Simulation summary

[r2SCAN-D4//ωB97X-D3(BJ)] gaseous Mo(CO)2(CNMe)⁺, doublet, cation of: dicarbonyl(methyl isocyanide)molybdenum (remark: a ground state's spin is unsure): quartet–doublet electronic energy gap (EQ − ED) = 0.38 eV
[HSE06] β-Si3N4 (P6_3/m), C-for-Si substitution next to a B-for-Si substitution (C(Si)–B(Si)), charge +1, spin 1, about Cs symmetry, nucleus: N with 3 Si at 1.70 to 1.73 Å, 2.59 Å from the atom with the most spin: integrated p spin density inside the atomic PAW sphere = 0.057 electrons
[HSE06] 3C-SiC (F-43m), Ba-for-Si substitution (Ba(Si)): ε(2+/+) − Ev = 0.79 eV, Ec − ε(2+/+) = 1.44 eV, ε(+/0) − Ev = 1.25 eV, Ec − ε(+/0) = 0.98 eV, ε(0/−) − Ev = 1.77 eV, Ec − ε(0/−) = 0.46 eV
[GGA-PBEsol] Al3Zr (Pm-3m), O interstitial (O(i)) (remark: not checked against measurements): E_f − E_f,min for O sites, Al-rich limit bounded by zero native defect formation energy = 0.36 eV, E_f − E_f,min for O sites, Zr-rich limit bounded by zero native defect formation energy = 0.00 eV, relative formation energy of O (most stable site = 0) at chemical potentials midway between the two limits = 0.00 eV
[r2SCAN+rVV10//rev-vdW-DF2] dissociation of H from adsorbed SiHOC(CH3)(CHC(CH3)(O)), leaving SiOC(CH3)(CHC(CH3)(O))* with H* also adsorbed, on the Co/Si-terminated (100) facet of CoSi (remark: not checked against measurements; the slab's lower magnetic state isn't used): reaction energy at infinite separation of the adsorbed species = 0.32 eV
[ωB97M-V/SMD//B3LYP-D4] Si–N bond cleavage in Si(NH2)(OH)2-N(SiH3)2 (silicon nitride cluster model) via acid hydrolysis with aqueous H3O⁺, explicit solvation by 3 further H2O, 1 mol dm⁻³ etchant, by an associative mechanism (remark: this method missed its lab check; in ωB97M-V/SMD it lies below a neighboring minimum, so is no barrier from that side): relative free energy of the second transition structure (H transfer) at 25 °C, with the sum of the isolated reactants set to zero = 5.4 kJ mol⁻¹
[transition-state theory on optB88-vdW//r2SCAN+rVV10] bare Ru(0001), RuO4 adsorbed on a full inhibitor layer of acetic acid (bound by AcOH → C2H3O2* + ½ H2; 7.6 per nm²), 1.57 nm² cell, gas at 10 Pa (remark: not checked against measurements; each molecule is taken to wait as the bound ion; the adsorbed precursor is ionized, so this holds only at about one per cell; with estimated vibrations): log10 of the equilibrium site occupancy (fraction of sites) by the intact molecule at 250 °C, neglecting reactions = -1.0
[r2SCAN-D4//ωB97X-D3(BJ)] dissociation of HfF2(NH3) into HfF(NH3) and F in the gas phase (remark: not checked against measurements; the spin-orbit correction may lower a closed shell slightly too much): D_0 = 6.84 eV